- 3C-carborundum in F-43m, carbon divacancy (VC–VC), 3C polytype, charge +1, spin 1/2, about Cs symmetry: DD-PBE0 on HSE06 geometries N↑ − N↓ summed over all C atoms 0.35 electrons, N↑ − N↓ summed over all Si atoms 0.65 electrons